First-principles data

r²SCAN+rVV10 gives monoclinic AlGa₃N₄(010) [wurtzite (11-20)] covered by tetragonal TaO₂(100) (remark: this method failed a lab check: work of separation) a work of separation of 2.61 J m⁻².
r²SCAN+rVV10 predicts that orthorhombic ZnSiN₂(010) covered by tetragonal Hf₂Si(101) (remark: this method failed a lab check: work of separation) has a work of separation of 2.80 J m⁻².
r²SCAN+rVV10 predicts that an Os(0001)/monoclinic tungsten trioxide-type WO₃(010) stack (remark: this method failed a lab check: a work of adhesion's change between two substrates) has a work of separation of 0.88 J m⁻², an adhesion energy W_ad (capped at twice the metal's surface energy) of 0.88 J m⁻² and a wetting angle θ of 139 °.
r²SCAN+rVV10 gives orthorhombic PtSi(011) covered by rock-salt NdSb(100) a work of separation of 1.43 J m⁻², a shortest nearest-neighbour distance across the interface of 2.55 Å and a ΔΦ (NdSb relative to PtSi) of -1.02 eV.
r²SCAN+rVV10 predicts that a Ca(001)/rock salt-type TiN(110) stack has a work of separation of 2.51 J m⁻², an adhesion energy W_ad (capped at twice the metal's surface energy) of 1.10 J m⁻², a wetting angle θ of 0 ° and an interfacial distance of 1.88 Å.
r²SCAN+rVV10 predicts that Pt(001) on BaO-ended BaTiO3(001) (cubic perovskite structure) (remark: the interface didn't stay intact; this method failed a lab check: a work of adhesion's change between two substrates) has a work of separation of 1.06 J m⁻², an adhesion energy W_ad (capped at twice the metal's surface energy) of 1.06 J m⁻² and a wetting angle θ of 125 °.
r²SCAN+rVV10 gives rhombohedral BaSiF₆(112̄0) covered by rhombohedral RbLuS₂(0001) a work of separation of 0.21 J m⁻², a shortest nearest-neighbour distance across the interface of 2.83 Å and an interfacial dipole of -0.32 eV.
r²SCAN+rVV10 predicts that rhombohedral ZnGeO₃(0001) covered by trigonal MgI₂(0001) has a work of separation of 0.33 J m⁻², a shortest nearest-neighbour distance across the interface of 3.07 Å and an interfacial dipole of -0.54 eV.